Computed values

## Bi14Te13Se8 (R-3)
r²SCAN+rVV10 results
shear modulus: 18 GPa
Young's modulus: 46 GPa

## RhAcSr(101) surface (Pnma)
r2SCAN results
work function: 2.41 eV

## AlInCuAgTe₄(110) surface (I4̄)
r²SCAN+rVV10 results
surface energy: 0.68 J/m²

## InSiS₃ (P3̄1m), temperature: 300, carriers: electrons, doping: 19
phonons at Γ and the response to a field (r²SCAN+rVV10) results
static permittivity, as AMSET was given it: 11.4
polar phonon's effective energy: 32 meV

## CrB-type YGe(010) surface
r2SCAN results
remark: on (010), next to Ge and Y
barrier to splitting adsorbed N2 in r2SCAN: 1.94 eV
barrier to splitting gaseous N2 in r2SCAN: 1.10 eV
energy of N2's fragments side by side in r2SCAN: -0.97 eV
transition-state energy for splitting N2 in r2SCAN: 1.100 eV

## PdNiSi₂ (P2₁/m), dilute Hg solute
r2SCAN results
heat of solution of Hg: 1.27 eV
heat of solution of Hg at saturation: 1.27 eV
change of volume by one atom of Hg: 8.7 Å³

## Al₇Ti₃(510) surface (C2/m)
r2SCAN results
adsorption energy of whole H2 in r2SCAN: -0.56 eV

## ordered Mg₀.₅Zn₀.₅Te (P3m1)
HSE06 results
net magnetic moment: 0.00 μB per atom

## LuLaO₂(0001) surface (R3̄m)
r2SCAN results
surface energy: 1.28 J/m²

## ordered MgTe₀.₈Se₀.₂ (I4̄)
r²SCAN+rVV10 results
formation energy: -1.11 eV per atom

## Hf5Zr2N2 (C2/m), interstitial O
r2SCAN results
binding energy of one added O atom: 5.59 eV
volume that one added O atom takes up: 0.5 Å³
change of the cell's net moment with one O atom added: 0.00 μB

## TaZnO₃(121) surface (P1̄)
r2SCAN results
ionization potential: 3.69 eV

## 1T-TaSe₂
vdW-DF-cx results
formation energy: -0.80 eV per atom

## CdIn4Sb4Se (R3m), interstitial As
r²SCAN+rVV10, against HSE06's band edges results
defect's donor level, below the conduction-band bottom: 0.20 eV
defect's acceptor level, above the valence-band top: 0.12 eV
defect's deepest level, from the nearer band edge: 0.12 eV

## C49 HfSi2 (Cmcm)
r2SCAN results
formation energy: -0.56 eV per atom

## Bi₈Ni₇FeY₈(331) surface (F4̄3m)
r2SCAN results
surface energy: 1.26 J/m²

## delta′-NbN (P63/mmc), (10-11) surface
PBEsol results
surface energy: 2.48 J/m²

## Ni₂Mn (Immm)
r2SCAN results
shear modulus: 82 GPa
Young's modulus: 211 GPa

## MnP-type PdGe (Pnma)
r2SCAN results
energy of the cheapest swap of two unlike atoms: 2.01 eV

## IrPrCl (P3̄m1)
r²SCAN+D4 results
formation energy: -1.59 eV per atom

## Mn₂LiN₃(001) surface (Cmc2₁)
RPBE results
adsorption energy of H by RPBE: -0.40 eV
adsorption energy of OH by RPBE: -0.04 eV
adsorption energy of H less that of OH by RPBE: -0.36 eV

## Ta₂O₅ (Pmmn)
the study of doping limits (r²SCAN, against HSE06's band edges) results
n-type doping limit below the conduction-band bottom: -0.06 eV
p-type doping limit above the valence-band top: 1.30 eV

## Sc6CoCu5 (Immm)
r²SCAN+rVV10 results
largest atomic moment: 1.37 μB
magnetisation: 0.00 T
size of the spin polarisation at Fermi level: 0.00 %
lead of parallel spins over the best other order: -16 meV per magnetic atom

## Hf₃Te₄(213̄0) surface (P6₃/m)
r2SCAN results
surface energy: 0.69 J/m²

## TaTiLuO₆ (Pna2₁), neutral O monovacancy (V_O)
r2SCAN results
change of the net moment by a vacancy: 0.00 μB

## Sn₇TiO₁₆ (Immm), Mg interstitial (Mgᵢ)
r²SCAN, against HSE06's band edges results
defect's deepest level, from the nearer band edge: 0.64 eV

## HfO₂ (Pbcn)
DD-r²SCANH with spin-orbit coupling results
calculated band gap: 7.37 eV
measured: HfO2 (phase not stated): band gap 5.68 eV (approximate value)

## CuZr₄O₂ (Cmcm)
PBEsol results
volume: 14.8 Å³ per atom

## Cd(OH)Cl (P63mc), scheme: MBD-FI, parts: layers
HSE06 without dispersion (on r²SCAN+rVV10's structures) results
exfoliation energy in HSE06 without a dispersion term: 25.6 meV/Å²

## NiAg₃O₆ (P2/m)
r2SCAN results
largest atomic moment: 0.41 μB
magnetisation: 0.21 T
size of the spin polarisation at Fermi level: 5 %

## Ti₈Ga₇SbF₄₈ (P1̄)
r²SCAN+U results
volume: 12.8 Å³ per atom

## AlCo₂Sc₂ (Immm)
r2SCAN results
volume: 15.9 Å³ per atom